First-principles data

Crystal  Space group  System  Functional  Result
Ni2SSe  P3m1, trigonal  -  DFT (PBEsol)  density 5.710 g/cc; mean nearest-neighbor separation 2.175 angstrom; unit-cell parameter a 3.627 angstrom; c lattice constant 5.831 angstrom; average of the 4 shortest interatomic distances from the Ni site 2.221 angstrom
VCuI2H  P2/m, monoclinic  on the lattice of VCuI2F  DFT (LDA)  net magnetization 0.00 μB per atom